Simulation summary

According to LAK on r²SCAN geometries, an O atom (bonded to 1 In and 2 Ga; 2.90 Å from the defect) at an O vacancy (charge +2; the missing O was bonded to 2 In and 1 Ga; nearest metals In at 2.2 Å, Ga at 2.3 Å, In at 2.4 Å, In at 3.3 Å and Ga at 3.6 Å) in low-density non-crystalline InGaZnO4 (mass density 5.53 g/cm³) (remark: such values missed their lab check; a learned potential made the glass) has a quadrupole coupling C_Q of ¹⁷O of 5.34 MHz.